First-principles data

crystal & symmetry & system & method & result \\
\hline
H2NiO2 & P-3m1 & - & r2SCAN meta-GGA & electron band mass 1.57 m_e \\
GdLiSe2 & R-3m & neutral Gd antisite on the Li site, 28-atom cell, from the pure elements & PET-OMat-S (machine-learned potential) & formation enthalpy -1.04 eV \\